DFT results

Q: What does PBE+D3(BJ) give for a 2D form of trigonal Pd2TiTe4Se2 in P3m1, No. 156 (2 layers)?
A: The average nearest-neighbor distance ⟨d_NN⟩ is 2.652 Å, the thickness between the outermost atoms is 29.82 Å and the average interlayer spacing is 16.15 Å.

Task: estimate the PBE+D3(BJ) result for a 2D form of monoclinic AlCuI4 in C2/m, No. 12 (2 layers).
Answer: average nearest-neighbor distance ⟨d_NN⟩ 2.749 Å, thickness between the outermost atoms 9.993 Å and average interlayer spacing 6.633 Å

Task: estimate the GGA-PBE result for the (11-20) surface of Zn2SSe in P3m1 (5.9 Å film).
Answer: average nearest-neighbor distance ⟨d_NN⟩ 2.333 Å, slab thickness between the outermost nuclei 4.359 Å and shortest interatomic contact 2.269 Å

Task: estimate the GGA-PBE result for the (010) surface plane of monoclinic CdMg5 in C2/m, No. 12 (9.5 Å film).
Answer: average nearest-neighbor distance ⟨d_NN⟩ 3.075 Å, slab thickness between the outermost nuclei 7.803 Å and shortest interatomic contact 3.062 Å

Q: What does GGA-PBE give for the (0001) surface plane of rhombohedral Mo3W in R-3m, No. 166 (5.5 Å film)?
A: The average nearest-neighbor distance ⟨d_NN⟩ is 2.535 Å, the slab thickness between the outermost nuclei is 3.970 Å and the shortest interatomic contact is 2.516 Å.

Task: estimate the r²SCAN result for the (110) surface plane of cubic SnPtCdLi in F-43m, No. 216 (6.9 Å film).
Answer: average nearest-neighbor distance ⟨d_NN⟩ 2.789 Å, slab thickness between the outermost nuclei 5.422 Å and shortest interatomic contact 2.725 Å

Task: estimate the GGA-PBEsol result for the (010) surface plane of orthorhombic AlGaInAs3 in Imm2, No. 44 (4.1 Å film).
Answer: average nearest-neighbor distance ⟨d_NN⟩ 2.438 Å, slab thickness between the outermost nuclei 3.106 Å and shortest interatomic contact 2.391 Å

Task: estimate the GGA-PBEsol result for the (100) surface plane of monoclinic VTiGeSi3 in C2, No. 5 (4.1 Å film).
Answer: average nearest-neighbor distance ⟨d_NN⟩ 2.492 Å, slab thickness between the outermost nuclei 2.640 Å and shortest interatomic contact 2.473 Å

Task: estimate the GGA-PBE result for the (100) surface plane of monoclinic CoGe (17.4 Å film).
Answer: average nearest-neighbor distance ⟨d_NN⟩ 2.380 Å, slab thickness between the outermost nuclei 15.99 Å and shortest interatomic contact 2.304 Å

Task: estimate the GGA-PBE result for the (100) surface plane of monoclinic AlSc5N6 in C2/m, No. 12 (20.1 Å film).
Answer: average nearest-neighbor distance ⟨d_NN⟩ 2.172 Å, slab thickness between the outermost nuclei 17.71 Å and shortest interatomic contact 2.102 Å

Q: What does GGA-PBE give for the (100) surface plane of t-ZrO2 (5.4 Å film)?
A: The average nearest-neighbor distance ⟨d_NN⟩ is 2.063 Å, the slab thickness between the outermost nuclei is 4.008 Å and the shortest interatomic contact is 2.023 Å.

Q: What does GGA-PBEsol give for the (010) surface plane of monoclinic SnCuAg2 in P2_1/m, No. 11 (6.8 Å film)?
A: The average nearest-neighbor distance ⟨d_NN⟩ is 2.732 Å, the slab thickness between the outermost nuclei is 4.922 Å and the shortest interatomic contact is 2.633 Å.

Q: What does PBE+D3(BJ) give for a 2D form of monoclinic Sc4Se3Te3 in P2/m, No. 10 (1 layer)?
A: The average nearest-neighbor distance ⟨d_NN⟩ is 2.708 Å, the thickness between the outermost atoms is 6.780 Å, the unit-cell edge length a is 3.955 Å and the cell length b is 6.862 Å.

Q: What does GGA-PBEsol give for the (11-20) surface plane of hexagonal PdBi in P6_3/mmc, No. 194 (6.4 Å film)?
A: The average nearest-neighbor distance ⟨d_NN⟩ is 2.756 Å, the slab thickness between the outermost nuclei is 4.249 Å and the shortest interatomic contact is 2.720 Å.

Q: What does GGA-PBE give for the (001) surface of TiCr2Si6 in C222 (19.0 Å film) (remark: doubtful)?
A: The average nearest-neighbor distance ⟨d_NN⟩ is 2.466 Å, the slab thickness between the outermost nuclei is 17.20 Å and the shortest interatomic contact is 2.363 Å.

Task: estimate the GGA-PBEsol result for the (001) surface plane of monoclinic AgP2 in P2_1/c, No. 14 (10.7 Å film).
Answer: average nearest-neighbor distance ⟨d_NN⟩ 2.257 Å, slab thickness between the outermost nuclei 9.592 Å and shortest interatomic contact 2.107 Å

Q: What does GGA-PBEsol give for the (010) surface plane of monoclinic ZnMgO2 in Cm, No. 8 (6.5 Å film)?
A: The average nearest-neighbor distance ⟨d_NN⟩ is 1.908 Å, the slab thickness between the outermost nuclei is 5.011 Å and the shortest interatomic contact is 1.856 Å.

Task: estimate the r²SCAN result for the (10-10) surface plane of hexagonal Mg2Ba in P6_3/mmc, No. 194 (11.4 Å film).
Answer: average nearest-neighbor distance ⟨d_NN⟩ 3.311 Å, slab thickness between the outermost nuclei 9.686 Å and shortest interatomic contact 3.053 Å

Task: estimate the GGA-PBEsol result for the (101) surface of Cu2GeSe4 in I-42m (9.5 Å film).
Answer: average nearest-neighbor distance ⟨d_NN⟩ 2.314 Å, slab thickness between the outermost nuclei 8.564 Å and shortest interatomic contact 2.261 Å

Q: What does LDA give for the (001) surface plane of monoclinic SnZnO3 in C2/m, No. 12 (11.6 Å film)?
A: The average nearest-neighbor distance ⟨d_NN⟩ is 1.929 Å, the slab thickness between the outermost nuclei is 10.47 Å and the shortest interatomic contact is 1.854 Å.

Q: What does r²SCAN give for the (11-20) surface plane of rhombohedral AlGaAs2 in R3m, No. 160 (10.0 Å film)?
A: The average nearest-neighbor distance ⟨d_NN⟩ is 2.437 Å, the slab thickness between the outermost nuclei is 8.479 Å and the shortest interatomic contact is 2.416 Å.

Q: What does GGA-PBE give for the (110) surface of ZrNbCN in P4/mmm (9.1 Å film)?
A: The average nearest-neighbor distance ⟨d_NN⟩ is 2.188 Å, the slab thickness between the outermost nuclei is 7.025 Å and the shortest interatomic contact is 2.076 Å.

Q: What does r²SCAN give for the (010) surface of Ti2CN in Cmmm (4.2 Å film)?
A: The average nearest-neighbor distance ⟨d_NN⟩ is 2.071 Å, the slab thickness between the outermost nuclei is 2.230 Å and the shortest interatomic contact is 2.034 Å.

Task: estimate the GGA-PBE result for the (11-20) surface plane of rhombohedral Ga2NAs in R3m, No. 160 (3.6 Å film).
Answer: average nearest-neighbor distance ⟨d_NN⟩ 2.012 Å, slab thickness between the outermost nuclei 2.868 Å and shortest interatomic contact 1.872 Å